DFT results

[HSE06 on r2SCAN geometries] amorphous In-Ga-Zn-O (In:Ga:Zn = 1:1:4), In atom (bonded to 4 O; to 5 O without the defect; 1.59 Å from the defect) at an O vacancy with one H 3.8 Å away (charge -1; as H on metal; the missing O was bonded to 1 In, 1 Ga and 2 Zn; the metals nearest to the vacant site are Zn at 1.6 Å, In at 1.6 Å, Zn at 2.1 Å, Zn at 2.4 Å and Ga at 2.9 Å) (remark: such values missed their lab check, which had only other elements; a learned potential made the glass; it may ionize in a larger cell; metals trap two of the electrons, and in HSE06 such forms are almost never as stable as charge +1; the sign means little, as η is near 1): nuclear quadrupole interaction constant C_Q(¹¹⁵In) = 220 MHz
[LAK on r2SCAN geometries] InGaZnO4 in the amorphous phase, In atom (bonded to 5 O and 1 H; to 5 O without the defect; 2.17 Å from the defect) at interstitial H (charge -1; as H on metal; nearest metals In at 1.8 Å, In at 2.2 Å, Zn at 2.4 Å, Ga at 3.1 Å and Ga at 3.3 Å) (remark: such values missed their lab check, which had only other elements; a learned potential made the glass; usually not the lowest form at this charge; includes a lasting rearrangement of the glass): nuclear quadrupole interaction constant C_Q(¹¹⁵In) = 218 MHz
[DFT-r2SCAN] amorphous In-Ga-Zn-O (In:Ga:Zn = 5:1:3), In atom (bonded to 6 O; 2.63 Å from the defect) at interstitial H (charge +1; as a hydroxyl; nearest metals In at 2.6 Å, In at 2.6 Å, In at 2.7 Å, In at 2.7 Å and In at 2.8 Å) (remark: such values missed their lab check, which had only other elements; a learned potential made the glass): nuclear quadrupole interaction constant C_Q(¹¹⁵In) = -178 MHz, quadrupolar asymmetry = 0.75
[LAK on r2SCAN geometries] amorphous In-Ga-Zn-O (In:Ga:Zn = 10:1:1), In atom (bonded to 5 O; 2.84 Å from the defect) at interstitial H (charge +1; as a hydroxyl; nearest metals Zn at 2.5 Å, In at 2.7 Å, In at 2.8 Å, In at 2.8 Å and In at 3.4 Å) (remark: such values missed their lab check, which had only other elements; a learned potential made the glass): nuclear quadrupole interaction constant C_Q(¹¹⁵In) = -331 MHz
[DFT-r2SCAN] a-InGaO (In:Ga = 1:2), In atom (bonded to 5 O at 2.07 to 2.39 Å), quenched, defect-free, sample ID 4 (remark: such values missed their lab check, which had only other elements; a learned potential made the glass; the sign means little, as η is near 1): nuclear quadrupole interaction constant C_Q(¹¹⁵In) = 132 MHz, quadrupolar asymmetry = 0.94
[DFT-r2SCAN] amorphous In-Ga-Zn-O (In:Ga:Zn = 3:2:1), In atom (bonded to 7 O; to 6 O without the defect; 3.46 Å from the defect) at an O vacancy (charge +2; the missing O was bonded to 1 In, 1 Ga and 1 Zn; nearest metals In at 2.2 Å, Ga at 2.5 Å, Zn at 2.7 Å, Zn at 2.7 Å and In at 3.5 Å) (remark: such values missed their lab check, which had only other elements; a learned potential made the glass): nuclear quadrupole interaction constant C_Q(¹¹⁵In) = 136 MHz, quadrupolar asymmetry = 0.45
[LAK on r2SCAN geometries] a-InZnO (In:Zn = 1:2), In atom (bonded to 5 O; to 6 O without the defect; 3.68 Å from the defect) at interstitial H (charge -1; as H on metal; nearest metals Zn at 1.6 Å, Zn at 1.8 Å, Zn at 2.5 Å, In at 2.9 Å and Zn at 3.3 Å) (remark: such values missed their lab check, which had only other elements; a learned potential made the glass; usually not the lowest form at this charge): nuclear quadrupole interaction constant C_Q(¹¹⁵In) = 269 MHz
[DFT-r2SCAN] In2O3 in the amorphous phase, In atom (bonded to 4 O at 2.04 to 2.12 Å) (the higher in coupling of 2 such), quenched, defect-free, sample ID 7 (remark: such values missed their lab check, which had only other elements; a learned potential made the glass): nuclear quadrupole interaction constant C_Q(¹¹⁵In) = 259 MHz, quadrupolar asymmetry = 0.79
[HSE06 on r2SCAN geometries] amorphous In-Ga-Zn-O (In:Ga:Zn = 2:1:2), In atom (bonded to 5 O at 2.06 to 2.39 Å), quenched, defect-free, sample ID 5 (remark: such values missed their lab check, which had only other elements; a learned potential made the glass; the sign means little, as η is near 1): nuclear quadrupole interaction constant C_Q(¹¹⁵In) = -326 MHz
[DFT-r2SCAN] amorphous In-Ga-Zn-O (In:Ga:Zn = 4:1:1), In atom (bonded to 6 O at 2.10 to 2.44 Å), quenched, defect-free, sample ID 6 (remark: such values missed their lab check, which had only other elements; a learned potential made the glass): nuclear quadrupole interaction constant C_Q(¹¹⁵In) = -121 MHz, quadrupolar asymmetry = 0.49
[LAK on r2SCAN geometries] a-InGaO (In:Ga = 3:1), In atom (bonded to 6 O; 3.06 Å from the defect) at interstitial H (charge +1; as a hydroxyl; nearest metals Ga at 2.4 Å, In at 2.6 Å, In at 2.7 Å, In at 2.8 Å and In at 3.1 Å) (remark: such values missed their lab check, which had only other elements; a learned potential made the glass): nuclear quadrupole interaction constant C_Q(¹¹⁵In) = 132 MHz
[DFT-r2SCAN] a-InGaO (In:Ga = 1:1), In atom (bonded to 6 O; to 5 O without the defect; 2.64 Å from the defect) at interstitial H (charge -1; as a hydroxyl; nearest metals Ga at 2.6 Å, In at 2.6 Å, In at 2.6 Å, Ga at 3.1 Å and In at 3.2 Å) (remark: such values missed their lab check, which had only other elements; a learned potential made the glass; it may ionize in a larger cell; metals trap two of the electrons, and in HSE06 such forms are almost never as stable as charge +1; includes a lasting rearrangement of the glass): nuclear quadrupole interaction constant C_Q(¹¹⁵In) = 120 MHz, quadrupolar asymmetry = 0.81
[HSE06 on r2SCAN geometries] amorphous In-Ga-Zn-O (In:Ga:Zn = 1:4:1), In atom (bonded to 6 O; 3.39 Å from the defect) at interstitial H (charge +1; as a hydroxyl; nearest metals Ga at 2.3 Å, Zn at 2.3 Å, Ga at 2.4 Å, Ga at 2.5 Å and In at 2.8 Å) (remark: such values missed their lab check, which had only other elements; a learned potential made the glass): nuclear quadrupole interaction constant C_Q(¹¹⁵In) = 135 MHz
[HSE06 on r2SCAN geometries] amorphous In-Zn oxide (In:Zn = 2:1), In atom (bonded to 6 O at 2.11 to 2.43 Å), defect-free, quenched sample 4 (remark: such values missed their lab check, which had only other elements; a learned potential made the glass): nuclear quadrupole interaction constant C_Q(¹¹⁵In) = 221 MHz
[HSE06 on r2SCAN geometries] amorphous In-Zn oxide (In:Zn = 1:1), In atom (bonded to 5 O; 2.55 Å from the defect) at interstitial H (charge -1; as a hydroxyl; nearest metals In at 2.6 Å, Zn at 2.6 Å, In at 2.6 Å, In at 2.9 Å and Zn at 2.9 Å) (remark: such values missed their lab check, which had only other elements; a learned potential made the glass; metals trap two of the electrons, and in HSE06 such forms are almost never as stable as charge +1; includes a lasting rearrangement of the glass): nuclear quadrupole interaction constant C_Q(¹¹⁵In) = 293 MHz
[DFT-r2SCAN] amorphous In-Ga-Zn-O (In:Ga:Zn = 2:1:3), In atom (bonded to 5 O; to 6 O without the defect; 2.63 Å from the defect) at an O vacancy holding one H (charge +1; as H on metal; the missing O was bonded to 3 In; nearest metals In at 2.1 Å, In at 2.2 Å, In at 2.6 Å, Ga at 2.7 Å and Ga at 3.2 Å) (remark: such values missed their lab check, which had only other elements; a learned potential made the glass): nuclear quadrupole interaction constant C_Q(¹¹⁵In) = 267 MHz, quadrupolar asymmetry = 0.45